Simulation summary

formula & symmetry & case & theory & result \\
\hline
trigonal In$_{8}$Te$_{2}$Se$_{3}$S$_{3}$ & P3m1 & - & PBE+D3(BJ) & ΔH$_{f}$ -0.4 eV per atom \\
orthorhombic ordered In$_{0.6}$Al$_{0.4}$Sb & Imm2 & - & PBE & unit cell dimension a 4.575 Å; unit cell dimension b 22.84 Å; lattice parameter c 6.466 Å; mass per unit volume 4.950 g/cc; average nearest-neighbor distance 2.751 Å; avg. distance from In to its 4 NNs 2.859 Å \\
HfZrS$_{3}$Te & - & neutral Te-on-S antisite defect (site 2 of 3) in a sheet, 36-atom supercell, referenced to the pure elements & PBEsol & formation energy 1.2 eV \\
rhombohedral K$_{5}$CuSb$_{2}$ & R$\bar{3}$m & substitutional Pb impurity at the Cu site, doped with 14.3% lead, biaxially strained by +1.2% in the ordered crystal's own (0001) plane & PBE & total spin magnetic moment of the cell 1 Bohr magnetons; maximum site-projected spin moment 0.517 Bohr magnetons \\